crystal, space group, case, theory, remark, result
gaseous MoFCl2, -, name: dichlorofluoromolybdenum, ωB97X-D3(BJ), -, "vibrational wavenumber in the harmonic approximation (mode 1 out of 6, lowest first) 94 1/cm; vibrational wavenumber in the harmonic approximation (mode 2 out of 6, lowest first) 102 1/cm; vibrational wavenumber in the harmonic approximation (mode 3 out of 6, lowest first) 146 1/cm; vibrational wavenumber in the harmonic approximation (mode 4 out of 6, lowest first) 410 1/cm; vibrational wavenumber in the harmonic approximation (mode 5 out of 6, lowest first) 455 1/cm; vibrational wavenumber in the harmonic approximation (mode 6 out of 6, lowest first) 700 1/cm"
molybdenite (MoS2), P63/mmc, "complex formed by a H interstitial defect and Nb at the Mo position (H_i–Nb_Mo), 2H polytype, at the measured lattice, charge 0, Cs symmetry, local vibrational mode: the 3rd highest of 3, a bend or wag of H across its bond to S", RPBE, the structure may be metastable in r2SCAN; may lie within the host's longitudinal optical band, harmonic frequency ω 462 1/cm
wurtzite AlN, P63mc, "complex formed by a H interstitial defect and a H interstitial defect (H_i–H_i), charge 0, C3v symmetry, local vibrational mode: the highest of 3, mainly a stretch of H-H", HSE06 at r2SCAN's lattice, -, harmonic frequency ω 4326 1/cm
"hydroxylated monoclinic HfO2(-111), with 2.3 terminal OH and 2.3 bridging OH per nm²", -, "band of the antisymmetric C-H stretch of CH3 bonded to N (the lower in wavenumber of 2 such; one mode per cell) at the reacting site after the step O-H* + SiMe2(NMe2)2 → O-SiMe2(NMe2)* + HNMe2, 1.3 nm² cell", PBEsol, such values missed their lab check in r2SCAN+rVV10; the product may have lower forms, harmonic frequency ω 2976 1/cm
Si(001)-2×1 with all other surface sites capped by H, -, "gain peak (mostly the umbrella of CH3 bonded to Ge) in the infrared difference spectrum (after less before, reacting groups only, field normal to the surface, 20 cm-1 line width) of the step SiH3CH3(g) → SiH3* + CH3* (at neighbouring atoms of two dimers in one row (bare Ge and bare Ge)), simulation cell of 2.4 nm²", r2SCAN+rVV10, the product may have lower forms, harmonic frequency ω 1229 1/cm
4H-SiC, P63mc, "interstitial C next to interstitial H, 4H polytype, charge +1, Cs symmetry, local vibrational mode: the highest of 6, mainly a stretch of C-H", PBEsol at r2SCAN's lattice, -, harmonic frequency ω 2799 1/cm
"a-Si3N4 surface (4.3 NH2 nm⁻², 4.3 NH nm⁻²)", -, "band of the N-H stretch of weakly hydrogen-bonded NH bonded to two Si (one mode per cell), simulation cell of 1.2 nm²", PBEsol, "such values missed their lab check in r2SCAN+rVV10; one small patch, and a learned potential made the glass", harmonic frequency ω 3337 1/cm
wurtzite GaN, P63mc, "complex formed by a H interstitial defect and Mn at the Ga position (H_i–Mn_Ga), charge 0, C3v symmetry, local vibrational mode: the highest of 3, mainly a stretch of N-H", HSE06 at r2SCAN's lattice, -, harmonic frequency ω 3546 1/cm
hydroxylated alpha-Al2O3 (0001) carrying 15.3 × 10¹⁴ bridging OH/cm², -, "band of the bend of OH bonded to two Al (the 4th highest in wavenumber of 4 such; 4 modes per cell) at the reacting site before the step O-H* + O-MoF5* → (O)2MoF4* + HF (earlier: MoF6 binds at O-H and loses F as HF), simulation cell of 1.4 nm²", PBEsol, "such values missed their lab check in r2SCAN+rVV10; less sure, as it couples to atoms that were held", ω_harm (intensity-weighted mean) 670 1/cm
"OH/H-terminated Ge(100)-(2×1) (one of each per dimer, all OH on the same side of the dimer row)", -, "band of the antisymmetric deformation of CH3 bonded to Si (6 modes per cell) at the reacting site after the step O-H* + SiMe3(NMe2) → O-SiMe3* + HNMe2, simulation cell of 1.3 nm²", r2SCAN+rVV10, the product may have lower forms, ω_harm (intensity-weighted mean) 1439 1/cm; harmonic band position after H → D exchange 1039 1/cm
amorphous SiO2 slab bearing 4.1 OH per square nanometer of surface, -, "loss peak (mostly the O-H stretch of OH bonded to Si; the higher in wavenumber of 2 such) in the infrared difference spectrum (after less before, reacting groups only, field normal to the surface, 20 cm-1 line width) of the step O-H* + SiPh(OMe)3 → O-SiPh(OMe)2* + MeOH, simulation cell of 1.5 nm²", r2SCAN+rVV10, "such values missed their lab check in r2SCAN+rVV10; one small patch, and a learned potential made the glass; the product may have lower forms", harmonic frequency ω 3861 1/cm